Computed values

DFT-PBEsol run on TaMn4Cr in Amm2 finished: average distance from Mn to its 8 nearest neighbors = 2.492 Å